Simulation summary

Within r²SCAN+rVV10, oxygen-site fluorine (4-fold site) in WHgO₄ (C2/c) (1 in 16) (remark: doubtful: it includes the strain energy of another functional's geometry) is found to have a substitution energy of 0.44 eV.
A neutral Hg-on-Se antisite (site 2 of 3) in Hg2Zn3Se5 (Cm) (30-atom cell) was studied in hybrid DFT (HSE06), where its theoretical width of the largest electronic gap close to E_F equals 1.025 eV and its theoretical energy of the lowest unoccupied state relative to the highest occupied state equals 1.025 eV.
Within DFT-LDA, a (100)-oriented surface of InCoTi₂ (C2/m) (18.5 Å film) is found to have a near-Fermi-level density of states (DOS, window half-width ≈ 0.2 eV) of 0.881 states/eV per atom.
Within optB88-vdW, a neutral sulfur-on-tungsten antisite defect in WK₃S₄ (I-43m) (32-atom cell, from the pure elements) (remark: doubtful: it includes the strain energy of another functional's geometry) is found to have an E_f of 2.52 eV.
Magnesium-site indium in Al₂MgO₄ spinel (Fd-3m) (1 in 8) was studied in DFT (r2SCAN) (remark: doubtful), where its substitution energy equals 5.72 eV.
Within DFT (PBEsol), a (001)-oriented surface of CrUO₄ (P2₁/c) (10.7 Å film) is found to have a surface energy per unit area of 1.01 J/m^2.
SnNbHf (I4/mmm) was studied in r²SCAN+SOC (remark: doubtful: it includes the strain energy of another functional's geometry), where its formation energy from the elements equals -0.35 eV per atom.
Within SOGGA, the (110) surface of Ti5Ni3 (P4/mmm) (10.5 Å film) is found to have a near-Fermi-level density of states (DOS, window half-width ≈ 0.2 eV) of 1.259 states/eV per atom.
Within PET-OMAD-S+D3(BJ) (machine-learned potential), VTlCs₂Se₄ (I-42m) is found to have a formation energy from the elements of -0.82 eV per atom.
Si₅C₃ (P3m1) was studied in HSEsol, where its near-Fermi-level density of states (DOS, window half-width ≈ 0.4 eV) equals 0.167 states/eV per atom.
Within MS0, Co substituting for Zn (site 2 of 5) in ZnS (Cm) (1 in 15) is found to have a theoretical width of the largest electronic gap close to E_F of 2.078 eV and a theoretical energy of the lowest unoccupied state relative to the highest occupied state of 2.078 eV. When undoped ZnS (β, F-43m) is measured, the band gap is 3.54 eV (300 K).
Tin-site manganese in rutile SnO₂ (P4₂/mnm) (1 in 8) was studied in hybrid DFT (HSE06), where its theoretical width of the largest electronic gap close to E_F equals 2.464 eV, its theoretical energy of the lowest unoccupied state relative to the highest occupied state equals 2.464 eV, its total magnetic moment per cell equals 3 μ_B and its maximum spin magnetic moment on a single atom equals 3.021 μ_B. When undoped SnO2 (P42/mnm) is measured, the band gap is 3.6 eV (bulk).
Within MACE-MPA-0 (machine-learned potential), a (11-20)-oriented surface of MoTi₂CrN₄ (P3m1) (4.2 Å film) is found to have a surface energy per unit area of 2.10 J/m^2.
Within DFT (r2SCAN), a (110)-oriented surface of AlCuIrTi (F-43m) (4.3 Å film) is found to have a surface energy per unit area of 1.96 J/m^2.
The (11-20) surface of Au2GeSb (R-3m) (5.9 Å film) was studied in SevenNet-0 (machine-learned potential), where its surface energy per unit area equals 0.33 J/m^2.
Within optB86b-vdW, neutral interstitial oxygen in Pt₂Mo (Cmcm) (36-atom cell) is found to have a near-Fermi-level density of states (DOS, window half-width ≈ 0.4 eV) of 0.611 states/eV per atom.
Within DFT (r2SCAN), Nb₂CSi (P6₃/mmc) is found to have an atomic volume of 13.9 Å³/atom.
Mo₂WTi₂Ta (P4/mmm) was studied in PBEsol+DMFT, where its long-time d-shell moment in the paramagnet (maximum over sites) equals 0.145 μ_B, its largest instantaneous d-shell moment m_inst equals 1.760 μ_B and its quasiparticle mass enhancement 1/Z equals 1.103.
Within SevenNet-l3i5 (machine-learned potential), HfAsP (P4/nmm) is found to have a lowest zone-centre optic mode frequency (negative when imaginary) of -122.9 cm^-1.
A neutral native rubidium interstitial in CdLiRb₂F₆ (Fm-3m) (40-atom cell, from the pure elements) was studied in mBEEF (remark: doubtful: it includes the strain energy of another functional's geometry), where its E_f equals -1.18 eV.
The (10-10) surface of K2UF6 (P-62m) (5.7 Å film) was studied in DFT (PBEsol), where its IP equals 2.62 eV.
ordered Ga₀.₆₂₅Al₀.₃₇₅Sb (Cm) was studied in hybrid DFT (HSE06), where its theoretical width of the largest electronic gap close to E_F equals 1.050 eV and its theoretical energy of the lowest unoccupied state relative to the highest occupied state equals 1.050 eV.
Within r²SCAN+SOC, a neutral selenium monovacancy (site 3 of 7) in a sheet of ordered Hf₀.₅Ti₀.₅Se₁.₇₅Te₀.₂₅ (36-atom cell) is found to have a near-Fermi-level density of states (DOS, window half-width ≈ 0.4 eV) of 0.394 states/eV per atom.
The (110) surface of Sn2SiGe2 (C2/m) (9.7 Å film) was studied in vdW-DF-cx, where its workfunction equals 4.38 eV.
Within DFT (r2SCAN), a (110)-oriented surface of AuPt₃ (Pmmm) (6.9 Å film) is found to have a workfunction of 5.64 eV.
Within HISS, the (110) surface of Ta3Nb4Mn (P4/mmm) (9.1 Å film) is found to have a theoretical energy gap of 0.00 eV.
Within hybrid DFT (HSE06), NiSb2 (Pa-3) is found to have a near-Fermi-level density of states (DOS, window half-width ≈ 0.4 eV) of 0.259 states/eV per atom.
Arsenic-site bismuth in Hf₄C₂AsS (P-6m2) (1 in 4) was studied in HISS, where its near-Fermi-level density of states (DOS, window half-width ≈ 0.4 eV) equals 0.234 states/eV per atom.
Within DFT (PBEsol), a (001)-oriented surface of InLa₂ (Pnma) (9.8 Å film) is found to have a surface energy per unit area of 1.00 J/m^2.
Zinc-site tin (site 3 of 5) in InZn₁₅ (P-6m2) (1 in 45) was studied in DFT (r2SCAN) (remark: doubtful), where its substitution energy equals 1.08 eV.
Palladium-site gold in PdRb₂H₄ (P4₂/mnm) (1 in 8) was studied in hybrid DFT (HSE06), where its theoretical width of the largest electronic gap close to E_F equals 3.527 eV, its theoretical energy of the lowest unoccupied state relative to the highest occupied state equals 0.553 eV, its total magnetic moment per cell equals 1 μ_B and its maximum spin magnetic moment on a single atom equals 0.025 μ_B.
Within BEEF-vdW, a (110)-oriented surface of In₂SbSe (P4/mmm) (14.8 Å film) (remark: doubtful: it includes the strain energy of another functional's geometry) is found to have a surface energy per unit area of 0.23 J/m^2.